{"formula": "orthorhombic Zr3NbC4", "sg": "Cmmm", "case": "neutral vacancy on the zirconium sublattice (site 1 of 2), 32-atom simulation cell, with respect to the elemental phases", "xc": "r2SCAN", "formation energy [eV]": 7.6}